| formula | case | functional | remark | result |
|---|---|---|---|---|
| methylated a-SiO2 (SiOCH model) with 2.8 Si-CH3 and 1.4 OH per nm² | reaction O-H* + Ru(tmm)(CO)3 → O-Ru(CO)3(tmm·H)* (Ru(tmm)(CO)3 = tricarbonyl(trimethylenemethane)ruthenium) at a full inhibitor layer of (3-aminopropyl)triethoxysilane (bound by APTES + H* → SiC7H18NO2* + C2H6O; 0.7 per nm²), 1.45 nm² periodic slab, gas held at 10 Pa | transition-state theory on rev-vdW-DF2//r2SCAN+rVV10 | not checked against measurements; one patch of a glass that a learned potential made; the slab may have a lower form; with estimated vibrations | Arrhenius activation energy at 250 °C, relative to the adsorbed state 1.59 eV; decadic logarithm of the rate coefficient in s⁻¹ for reaction out of the adsorbed state at 250 °C -2.2; base-10 logarithm of the reverse rate coefficient in s⁻¹ at 250 °C 4.5; log10 of forward reaction events per site per second at 250 °C, disregarding the reverse reaction -10.9 |
| bare TiN(100) surface | reaction SiH3(NSi2H6) → SiH3* + NSi2H6* at a full inhibitor layer of aniline (bound by aniline → C6H6N* + ½ H2; 4.5 per nm²), less one molecule per cell,, 1.78 nm² periodic slab, gas held at 10 Pa | transition-state theory on r2SCAN+rVV10 | not checked against measurements; from a constrained structure, not a true saddle; the top may be a constrained point on the way into the layer; with estimated vibrations | Arrhenius activation energy at 250 °C, relative to the adsorbed state 0.87 eV; log10 of the frequency factor for reaction of the adsorbed molecule in s⁻¹ at 250 °C 16.0; decadic logarithm of the rate coefficient in s⁻¹ for reaction out of the adsorbed state at 250 °C 7.7; base-10 logarithm of the reverse rate coefficient in s⁻¹ at 250 °C 11.7; log10 of forward reaction events per site per second at 250 °C, disregarding the reverse reaction 3.7 |
| chlorinated monoclinic HfO2(-111), with 2.3 terminal Cl and 6.9 bridging Cl per nm² | reaction Cl* + aniline → NHPh* + HCl, 1.31 nm² cell, gas at 10 Pa | transition-state theory on optB88-vdW//r2SCAN+rVV10 | r2SCAN+rVV10 missed its lab check on sticking probabilities; a lower path may exist; includes the strain of a crowded layer; the saddle may be that of another motion | Arrhenius activation energy at 250 °C, relative to the adsorbed state 1.51 eV; decadic logarithm of the rate coefficient in s⁻¹ for reaction out of the adsorbed state at 250 °C -3.3; base-10 logarithm of the reverse rate coefficient in s⁻¹ at 250 °C 6.6; log10 of the reactive uptake coefficient at 250 °C -14.2 |
| clean W(110) | reaction Hf(MeCp)2Me2 → C14H19Hf* + H* (by C-H scission; Hf(MeCp)2Me2 = dimethylbis(methylcyclopentadienyl)hafnium) at a full inhibitor layer of acetylacetone (enol) (bound by Hacac → C5H7O2* + ½ H2; 2.7 per nm²), 1.48 nm² periodic slab, gas held at 10 Pa | transition-state theory on r2SCAN+rVV10 | not checked against measurements; with estimated vibrations | Arrhenius activation energy at 250 °C, relative to the adsorbed state 1.76 eV; log10 of the frequency factor for reaction of the adsorbed molecule in s⁻¹ at 250 °C 11.3; decadic logarithm of the rate coefficient in s⁻¹ for reaction out of the adsorbed state at 250 °C -5.6; log10 of the reactive uptake coefficient at 250 °C -18.3 |
| clean Ru(0001) | reaction Si(NCO)4 → Si(NCO)3* + NCO*, 1.01 nm² periodic slab, gas held at 10 Pa | transition-state theory on r2SCAN+rVV10 | this method missed its lab check on sticking probabilities; a lower path may exist | Arrhenius activation energy at 250 °C, relative to the adsorbed state 0.95 eV; log10 of the frequency factor for reaction of the adsorbed molecule in s⁻¹ at 250 °C 13.1; decadic logarithm of the rate coefficient in s⁻¹ for reaction out of the adsorbed state at 250 °C 4.0; base-10 logarithm of the reverse rate coefficient in s⁻¹ at 250 °C 5.6; log10 of forward reaction events per site per second at 250 °C, disregarding the reverse reaction 3.8 |
| clean Cu(111) | reaction RuO4 → RuO3* + O* at a full inhibitor layer of isopropanol (bound by iPrOH → C3H7O* + ½ H2; 3.4 per nm²), less one molecule per cell,, 1.48 nm² periodic slab, gas held at 10 Pa | transition-state theory on r2SCAN+rVV10 | not checked against measurements; with estimated vibrations | Arrhenius activation energy at 250 °C, relative to the adsorbed state 0.71 eV; log10 of the frequency factor for reaction of the adsorbed molecule in s⁻¹ at 250 °C 13.2; decadic logarithm of the rate coefficient in s⁻¹ for reaction out of the adsorbed state at 250 °C 6.3; base-10 logarithm of the reverse rate coefficient in s⁻¹ at 250 °C 9.6; log10 of forward reaction events per site per second at 250 °C, disregarding the reverse reaction 4.2 |